DFT results

PET-MAD-S 1.6 (machine-learned potential) predicts that Cs2RbK3At6 in Cm, no. 8 has a formation energy of -1.57 eV/atom.

PET-OMAD-S (machine-learned potential) predicts that BaSr<sub>3</sub>Mg<sub>2</sub>As<sub>4</sub> in Cm, monoclinic has a formation energy of -1.05 eV/atom.

MS1 gives A15 Mo<sub>3</sub>Al a formation energy of -0.23 eV/atom.

LDA predicts that Ba<sub>2</sub>HfTiRh<sub>2</sub>Sb<sub>4</sub> in C222, orthorhombic has a formation energy of -0.72 eV/atom.

SevenNet-0 (machine-learned potential) predicts that GaAl<sub>3</sub>P<sub>2</sub>Bi<sub>2</sub> in R3m, rhombohedral has a formation energy of -0.14 eV/atom.

HSE06 gives CaScAu<sub>2</sub>Pb<sub>2</sub> in P-3m1, trigonal a formation energy of -0.54 eV/atom.

BEEF-vdW gives Zr3S3Se2Te in P3m1 a formation energy of -1.40 eV/atom.

r²SCAN+SOC predicts that Y<sub>2</sub>SH<sub>4</sub> in R-3m, rhombohedral has a formation energy of -1.20 eV/atom.

optB86b-vdW predicts that Mg2CuAu4 in I4/mmm has a formation energy of -0.34 eV/atom.

r²SCAN+SOC predicts that ZrSeS in P2/m, monoclinic (remark: doubtful: it includes the strain energy of another functional's geometry) has a formation energy of -1.70 eV/atom.

r²SCAN+SOC predicts that RbCsAg<sub>3</sub>AuP<sub>2</sub> in Cm, monoclinic has a formation energy of -0.28 eV/atom.

r2SCAN predicts that Ag<sub>2</sub>Pd<sub>2</sub>SnSb in P4mm, tetragonal has a formation energy of -0.19 eV/atom.

r²SCAN+SOC predicts that RuRh in I4<sub>1</sub>/amd, tetragonal has a formation energy of 0.06 eV/atom.

HSE06 predicts that Hf3Zn2In in P4/mmm has a formation energy of -0.15 eV/atom.

PET-MAD-S 1.6 (machine-learned potential) predicts that VNbMoP<sub>3</sub> in R3, rhombohedral has a formation energy of -0.89 eV/atom.

r2SCAN predicts that Ba<sub>2</sub>Ag<sub>2</sub>AsP in P-6m2, hexagonal has a formation energy of -0.92 eV/atom.